Crystal; System; Method; Shortest adsorbate–surface H–Cu distance [angstrom]; Largest adsorption-induced change in Y-N bond length [angstrom]; Largest adsorption-induced change in C-H bond length [angstrom]; Largest C-C bond length change upon adsorption [angstrom]
tris(N,N'-diisopropylformamidinato)yttrium adsorbed on bare Cu(111); adsorbed without dissociation, 0.67/nm²; r2SCAN+rVV10; 1.92; 0.037; 0.034; -0.012